## a-SiO2 (4.1 OH/nm²), reaction O-H* + Ru(EtCp)2 → O-Ru(EtCp)* + EtCpH (Ru(EtCp)2 = bis(ethylcyclopentadienyl)ruthenium) at a full inhibitor layer of acetic acid (bound by AcOH + OH* → C2H3O2* + H2O; 3.4 per nm²), less one molecule per cell,, 1.45 nm² cell, gas at 10 Pa
transition-state theory on ωB97M-V//r2SCAN+rVV10 results
remark: not checked against measurements; one patch of a glass that a learned potential made; the slab has a lower form; with estimated vibrations
log10 of the site-normalized net reaction rate in s⁻¹ at 150 °C, with competing channels neglected: -21.7
log10 of the site-normalized net reaction rate in s⁻¹ at 250 °C, with competing channels neglected: -18.2
log10 of the site-normalized net reaction rate in s⁻¹ at 350 °C, with competing channels neglected: -15.8